| crystal | case | theory | remark | result |
|---|---|---|---|---|
| a 5-atom Ta cluster on W(110) | lowest form found, unreacted with the surface | DFT (PBEsol) | the same calculation in r2SCAN+rVV10 missed its lab check | binding energy per atom relative to isolated adatoms (positive = bound) 0.59 eV; reaction energy for cluster(N) → cluster(N−1) + isolated adatom, all adsorbed 0.61 eV; energy per atom above the bulk-metal reference 0.40 eV; Eb = (E_slab + n E_atom − E_cluster/slab)/n 8.53 eV; fragmentation energy into adsorbed clusters of 3 and 2 atoms 1.10 eV |
| supported Ti_3 cluster on Ru(0001) with a quarter-monolayer (2×2) adlayer of hcp-site O | lowest-energy configuration found, surface reaction allowed | DFT (PBEsol) | the same calculation in r2SCAN+rVV10 missed its lab check; it reacts with the surface, and a lower structure may well be missing | binding energy per atom relative to isolated adatoms (positive = bound) 1.23 eV; energy per atom above the bulk-metal reference -2.46 eV; Eb = (E_slab + n E_atom − E_cluster/slab)/n 8.28 eV |
| a 3-atom Ni cluster on Co(0001) | lowest form found, unreacted with the surface | RPBE | the same calculation in r2SCAN+rVV10 missed its lab check | binding energy per atom relative to isolated adatoms (positive = bound) 0.27 eV; reaction energy for cluster(N) → cluster(N−1) + isolated adatom, all adsorbed 0.54 eV; energy per atom above the bulk-metal reference 0.58 eV; Eb = (E_slab + n E_atom − E_cluster/slab)/n 3.55 eV |
| Ni_4 cluster adsorbed on bare tetragonal W₂N(001) adopting the β-Mo₂N structure | lowest total energy among the structures sampled, no cluster-surface reaction | r2SCAN+rVV10 | this method missed its lab check; rests on an intact structure that is metastable against reacting with the surface; the slab's magnetism may be an artefact; the surface is metastable, as it has a lower form | binding energy per atom relative to isolated adatoms (positive = bound) 0.02 eV; reaction energy for cluster(N) → cluster(N−1) + isolated adatom, all adsorbed -0.13 eV; energy per atom above the bulk-metal reference 0.34 eV; Eb = (E_slab + n E_atom − E_cluster/slab)/n 4.51 eV; fragmentation energy into adsorbed clusters of 2 and 2 atoms 0.77 eV |
| a 3-atom Ti cluster on monolayer h-BN | lowest form found, unreacted with the surface | DFT (PBEsol) | the same calculation in r2SCAN+rVV10 missed its lab check | binding energy per atom relative to isolated adatoms (positive = bound) 2.11 eV; reaction energy for cluster(N) → cluster(N−1) + isolated adatom, all adsorbed 3.89 eV; energy per atom above the bulk-metal reference 2.59 eV; Eb = (E_slab + n E_atom − E_cluster/slab)/n 3.23 eV |
| a 2-atom W cluster on monolayer 1T-PtSe2 | lowest form found, unreacted with the surface | DFT (PBEsol) | the same calculation in r2SCAN+rVV10 missed its lab check; includes a reaction with the surface; rests on an intact structure that is metastable against reacting with the surface; the flat form isn't level | binding energy per atom relative to isolated adatoms (positive = bound) -2.97 eV; reaction energy for cluster(N) → cluster(N−1) + isolated adatom, all adsorbed -5.94 eV |
| 4-atom palladium nucleus on the clean TiN(100) surface | lowest total energy among the structures sampled, no cluster-surface reaction | DFT (PBEsol) | the same calculation in r2SCAN+rVV10 missed its lab check | binding energy per atom relative to isolated adatoms (positive = bound) 0.69 eV; reaction energy for cluster(N) → cluster(N−1) + isolated adatom, all adsorbed 1.24 eV; energy per atom above the bulk-metal reference 0.93 eV; Eb = (E_slab + n E_atom − E_cluster/slab)/n 3.51 eV; fragmentation energy into adsorbed clusters of 2 and 2 atoms 1.34 eV |
| Rh_2 cluster on Si(100)-(2×1) with H on both dimer atoms, one apiece | lowest-energy configuration found, surface reaction allowed | DFT (PBEsol) | the same calculation in r2SCAN+rVV10 missed its lab check; an atom lies within the surface; it reacts with the surface, and a lower structure may well be missing | binding energy per atom relative to isolated adatoms (positive = bound) 0.23 eV; energy per atom above the bulk-metal reference 0.45 eV; Eb = (E_slab + n E_atom − E_cluster/slab)/n 6.22 eV |
| indium cluster (n = 2) on a monolayer WSe₂ support | lowest total energy among the structures sampled, no cluster-surface reaction | DFT (PBEsol) | the same calculation in r2SCAN+rVV10 missed its lab check | binding energy per atom relative to isolated adatoms (positive = bound) 0.28 eV; reaction energy for cluster(N) → cluster(N−1) + isolated adatom, all adsorbed 0.56 eV; Eb = (E_slab + n E_atom − E_cluster/slab)/n 1.26 eV |
| 5-atom molybdenum cluster on the bare (001) face of β-Mo₂N | lowest total energy among the structures sampled, no cluster-surface reaction | DFT (PBEsol) | the same calculation in r2SCAN+rVV10 missed its lab check | binding energy per atom relative to isolated adatoms (positive = bound) 0.83 eV; reaction energy for cluster(N) → cluster(N−1) + isolated adatom, all adsorbed 0.82 eV; energy per atom above the bulk-metal reference 1.42 eV; Eb = (E_slab + n E_atom − E_cluster/slab)/n 5.70 eV |
| cluster of 4 W atoms on α-cristobalite SiO₂(101) with 4.9 surface Cl per nm² | lowest total energy among the structures sampled, no cluster-surface reaction | HSE06+D3(BJ)//r2SCAN+rVV10 | the same calculation in r2SCAN+rVV10 missed its lab check; may include a change of the surface itself; rests on an intact structure that is metastable against reacting with the surface | binding energy per atom relative to isolated adatoms (positive = bound) 3.19 eV; Eb = (E_slab + n E_atom − E_cluster/slab)/n 3.65 eV; fragmentation energy into adsorbed clusters of 2 and 2 atoms 6.05 eV |
| Mo(110)-supported Bi5 cluster | lowest total energy among the structures sampled, no cluster-surface reaction | RPBE | the same calculation in r2SCAN+rVV10 missed its lab check; a larger cell may hold a lower, longer shape | binding energy per atom relative to isolated adatoms (positive = bound) -0.14 eV; reaction energy for cluster(N) → cluster(N−1) + isolated adatom, all adsorbed -0.11 eV; Eb = (E_slab + n E_atom − E_cluster/slab)/n 3.61 eV; fragmentation energy into adsorbed clusters of 3 and 2 atoms -0.18 eV |
| a 4-atom Al cluster on Ta(110) | lowest form found, unreacted with the surface | DFT (PBEsol) | the same calculation in r2SCAN+rVV10 missed its lab check | binding energy per atom relative to isolated adatoms (positive = bound) 0.35 eV; reaction energy for cluster(N) → cluster(N−1) + isolated adatom, all adsorbed 0.58 eV; energy per atom above the bulk-metal reference -0.43 eV; Eb = (E_slab + n E_atom − E_cluster/slab)/n 4.24 eV; fragmentation energy into adsorbed clusters of 2 and 2 atoms 0.69 eV |
| a 5-atom Bi cluster on monolayer MoS2 | lowest form found, unreacted with the surface | DFT (PBEsol) | the same calculation in r2SCAN+rVV10 missed its lab check | binding energy per atom relative to isolated adatoms (positive = bound) 2.02 eV; reaction energy for cluster(N) → cluster(N−1) + isolated adatom, all adsorbed 1.49 eV; Eb = (E_slab + n E_atom − E_cluster/slab)/n 2.36 eV; fragmentation energy into adsorbed clusters of 3 and 2 atoms 2.41 eV |
| 2-atom gold nucleus on the clean MgO(100) surface | lowest total energy among the structures sampled, no cluster-surface reaction | HSE06+D3(BJ)//r2SCAN+rVV10 | the same calculation in r2SCAN+rVV10 missed its lab check | binding energy per atom relative to isolated adatoms (positive = bound) 0.89 eV; reaction energy for cluster(N) → cluster(N−1) + isolated adatom, all adsorbed 1.78 eV; Eb = (E_slab + n E_atom − E_cluster/slab)/n 2.05 eV |
| Cu_3 on clean Ge(100)-p(2×2) with buckled dimers | lowest total energy among the structures sampled, no cluster-surface reaction | rev-vdW-DF2 | the same calculation in r2SCAN+rVV10 missed its lab check; an atom lies within the surface; may include a change of the surface itself | binding energy per atom relative to isolated adatoms (positive = bound) 0.41 eV; reaction energy for cluster(N) → cluster(N−1) + isolated adatom, all adsorbed 0.44 eV |